Computed values

MoGe2 (space group P6222); rSCAN; formation energy -0.1 eV atom⁻¹
Al3PdRh2 (space group P4/mmm, no. 123), gold substitutional on palladium (Au_Pd), 1 out of 4; GGA-PBEsol; density of states within about 0.4 eV of the Fermi energy 0.315 states/eV per atom
Ti2Ru3Ga (space group P4/mmm); BEEF-vdW (remark: doubtful); density of states within about 0.4 eV of the Fermi energy 0.430 states/eV per atom
Al4Ni2MoTi (space group Pmm2, no. 25), manganese substitutional on molybdenum (Mn_Mo), 1 out of 4; r²SCAN; density of states within about 0.4 eV of the Fermi energy 0.592 states/eV per atom; spin polarization P close to the Fermi level 7.78 %; net spin magnetization integrated over the cell 5.234 μB; maximum spin magnetic moment on a single atom 3.344 μB
Al6BAs7 (space group R3m), neutral As vacancy (site 4 of 7), 56-atom cell; r²SCAN+D4 (remark: doubtful); net spin magnetization integrated over the cell 1 μB
Ni4Co(10-11) (space group R-3m, no. 166), film thickness 4.2 Å; GGA-PBEsol; specific surface energy 2.7 J/m²
Al5Co2 (space group P6_3/mmc, no. 194), arsenic substitutional on cobalt (As_Co) (12-fold site), 1 out of 8; r²SCAN; energy of substitution 3.0 eV
NiCoMo(11-20) (space group P3m1, no. 156), film thickness 5.2 Å; GGA-PBEsol; E_vac − EF 4.4 eV
Cs2SbOF5(100) (space group I4mm, no. 107), film thickness 6.3 Å; HSE; electron affinity (EA) 1.8 eV
Sn2AgAu (space group P2_1/m, no. 11); GGA-PBEsol; lowest optical phonon frequency at Γ (imaginary shown as negative) 33.32 cm^-1
RuWO4(100) (space group Cmmm, no. 65), film thickness 13.5 Å; r²SCAN; specific surface energy 1.5 J/m²
Ga2NAs (space group Pm, no. 6), neutral vacant gallium site (Vac_Ga) (site 3 of 6), supercell size: 24 atoms; LDA; density of states within about 0.4 eV of the Fermi energy 0.210 states/eV per atom
Al5Ag3(110) (space group P4/mmm, no. 123), film thickness 8.1 Å; r²SCAN (remark: doubtful); density of states within about 0.2 eV of the Fermi energy 0.413 states/eV per atom
CuCo(11-20) (space group R-3m, no. 166), film thickness 6.2 Å; HSE; net magnetic moment μ 1.0 μB/atom
In3Sc3Y2N8 (space group Cmm2, no. 35), neutral vacant scandium site (Vac_Sc) (site 1 of 2), vs. pure elements, 32 atoms/cell; LDA (remark: doubtful: it includes the strain energy of another functional's geometry); formation energy E_f 9.3 eV
Cu3MgSr2As4 (space group C222, no. 21), gold substitutional on copper (Au_Cu) (5-fold site), 1 out of 9; GGA-PBEsol; energy of substitution 0.2 eV
RbKCaH4 (space group I4mm), (100) surface, 6.6 Å film; LDA; electron affinity (EA) 1.2 eV
CoRhMnSi(110) (space group F-43m, no. 216), film thickness 6.1 Å; GGA-PBEsol; density of states within about 0.2 eV of the Fermi energy 0.816 states/eV per atom; spin polarization P close to the Fermi level 16.22 %; maximum spin magnetic moment on a single atom 3.665 μB
rhombohedral NiMnLa2O6; r²SCAN+rVV10; maximum spin magnetic moment on a single atom 2.762 μB [experimental value: NiMnLa2O6 (double perovskite): ordered moment 3 μB (ceramic, for Mn, neutron diffraction)]
Be2SSe (space group P-4m2, no. 115), arsenic substitutional on sulfur (As_S), 6.25% As-doped; r²SCAN; net spin magnetization integrated over the cell 1 μB; maximum spin magnetic moment on a single atom 0.271 μB
Sc4Au3In (space group R-3m), (11-20) surface, 4.8 Å film; GGA-PBEsol; E_vac − EF 3.9 eV
HfTl2Cl4IBr (space group Cm, no. 8); vdW-DF-C09; Tl2HfCl4Br2–Tl2HfCl4I2 mixing energy (C2/m endmembers as reference) 4.428 meV/atom
Pt4SrB (space group P6/mmm, no. 191), neutral vacant platinum site (Vac_Pt) (13-fold site), supercell size: 36 atoms; r²SCAN; density of states within about 0.4 eV of the Fermi energy 0.440 states/eV per atom
rhodium monoarsenide (RhAs), (100) slab, ~11 Å thick, outermost As replaced by Zr; r²SCAN; E_vac − EF 2.8 eV
TaHfC2 (space group R-3m, no. 166), niobium substitutional on tantalum (Nb_Ta), 1 out of 7; PET-OMAD-S (machine-learned potential); energy of substitution 0.2 eV
t-hafnia, vanadium substitutional on hafnium, 6.25% V-doped; r²SCAN; net spin magnetization integrated over the cell 1 μB; maximum spin magnetic moment on a single atom 0.818 μB
Y4Ge2N (space group I4/mmm); GGA-PBEsol; formation energy -1.1 eV atom⁻¹
CuTiZr (space group P4/nmm, no. 129); r²SCAN+rVV10; volume per atom 17 A^3/atom
scandium sesquisulfide (Sc2S3) (space group R-3c, no. 167), (10-10)-oriented surface, film thickness 7.4 Å; GGA-PBEsol; specific surface energy 0.5 J/m²
Al5Co(11-20) (space group P-3m1, no. 164), film thickness 8.4 Å; v2-sregTM (remark: doubtful); density of states within about 0.2 eV of the Fermi energy 0.512 states/eV per atom
SrCu2O3 (space group Cmmm); vdW-DF; density of states within about 0.4 eV of the Fermi energy 0.305 states/eV per atom
manganese(II) fluorosulfate (MnS2O6F2) (space group P-3, no. 147); r²SCAN+D3(BJ); volume per atom 14 A^3/atom